DFT results

## Y5SiSe4 (I4/m, No. 87), neutral Se self-interstitial, relative to the pure elements, supercell of 30 atoms
MS-B86bl results
remark: doubtful: it includes the strain energy of another functional's geometry
formation energy: 1.97 eV

## Ni5Ga2Si (I4/mmm, No. 139), neutral Si vacancy, relative to the pure elements, supercell of 32 atoms
r²SCAN results
formation energy: 3.22 eV

## Hf2TiTaN (P4/mmm, No. 123), neutral Hf-on-Ta antisite, relative to the pure elements, supercell of 30 atoms
HSE06 results
remark: doubtful: it includes the strain energy of another functional's geometry
formation energy: 0.16 eV

## YPt9Ga2 (P4/mmm, No. 123), neutral Pt vacancy (site 4 of 4), relative to the pure elements, supercell of 24 atoms
AM05 results
remark: doubtful: it includes the strain energy of another functional's geometry
formation energy: 1.77 eV

## Pd3Cu13 (Amm2, No. 38), neutral B interstitial, Pd-rich environment, 32 atoms per supercell
optB88-vdW results
remark: doubtful: it includes the strain energy of another functional's geometry
formation energy: 1.28 eV

## YScAgIn (F-43m, No. 216), neutral In-on-Ag antisite, relative to the pure elements, supercell of 32 atoms
HSE06 results
remark: doubtful: it includes the strain energy of another functional's geometry
formation energy: -0.13 eV

## La8Si5As (I-4), neutral Xe interstitial, 28-atom cell, from the pure elements
PBEsol results
formation energy: 3.08 eV

## Hf4O (R-3), neutral O vacancy (site 2 of 2), 30-atom cell, O-rich
HSE06 results
remark: doubtful: it includes the strain energy of another functional's geometry
formation energy: 5.92 eV

## Sr3Al2MoO9 (P-3m1), neutral O vacancy (next to 1 Al and 1 Mo), 45-atom cell, from the pure elements
HSE06 results
remark: doubtful: it includes the strain energy of another functional's geometry
formation energy: 4.53 eV

## InGaAl2N4 (C2/m), neutral N vacancy (next to 3 Al, 2 Ga and 1 In), 32-atom cell, from the pure elements
HSE06 results
remark: doubtful: it includes the strain energy of another functional's geometry
formation energy: 3.79 eV

## AsSe2, neutral Se vacancy (next to 1 As) in a sheet, Se-rich environment, 30 atoms per supercell
r²SCAN+D3(BJ)-ATM results
remark: doubtful: it includes the strain energy of another functional's geometry
formation energy: 0.92 eV

## Ba3Pd4Au4 (I-42m, No. 121), neutral H interstitial, relative to the pure elements, supercell of 33 atoms
r²SCAN results
formation energy: -0.03 eV

## Bi3Te2Se (P-3m1, No. 164), neutral Te-on-Se antisite, relative to the pure elements, supercell of 36 atoms
optB88-vdW results
remark: doubtful: it includes the strain energy of another functional's geometry
formation energy: 0.60 eV

## LaRh2P2 (P3221, No. 154), neutral La self-interstitial, relative to the pure elements, supercell of 30 atoms
PET-MAD-S 1.6 (machine-learned potential) results
formation energy: 3.23 eV

## Ba5Ga5Si (P-6m2, No. 187), neutral Si self-interstitial, relative to the pure elements, supercell of 33 atoms
N12 results
remark: doubtful: it includes the strain energy of another functional's geometry
formation energy: 0.32 eV

## K3Ir2O6 (R-3, No. 148), neutral Ir vacancy (site 1 of 3), relative to the pure elements, supercell of 44 atoms
r²SCAN results
remark: doubtful: the cells may be in different spin or electronic states, so their differences needn't come from the stated change
formation energy: 1.79 eV

## Mg2CdZn5O8 (P3m1, No. 156), neutral Cd-on-Mg antisite (site 2 of 2), relative to the pure elements, supercell of 48 atoms
r²SCAN results
formation energy: 3.55 eV

## CaAu2Ge2 (I4/mmm, No. 139), neutral H interstitial, relative to the pure elements, supercell of 25 atoms
PET-OMAD-S (machine-learned potential) results
formation energy: 0.50 eV

## stillwellite-type SrBPO5, neutral He interstitial, relative to the pure elements, supercell of 24 atoms
PBEsol results
formation energy: 0.86 eV

## IrCoNi2Al4 (R-3m, No. 166), neutral Ir vacancy, relative to the pure elements, supercell of 32 atoms
r²SCAN results
formation energy: 1.68 eV

## Ca5Ag (C2/m), neutral Ag vacancy, 36-atom cell, Ca-rich
optB88-vdW results
remark: doubtful: it includes the strain energy of another functional's geometry
formation energy: 0.48 eV

## NbIrCo4 (F-43m, No. 216), neutral N interstitial, relative to the pure elements, supercell of 24 atoms
r²SCAN+rVV10 results
remark: doubtful: it includes the strain energy of another functional's geometry
formation energy: 1.20 eV

## PdNi2S4 (I41/amd, No. 141), neutral Ni-on-Pd antisite, relative to the pure elements, supercell of 28 atoms
PBEsol results
formation energy: -0.27 eV

## Rh3Cu (C2/m, No. 12), neutral O interstitial, Cu-rich environment, 32 atoms per supercell
MACE-MPA-0 (machine-learned potential) results
formation energy: 2.39 eV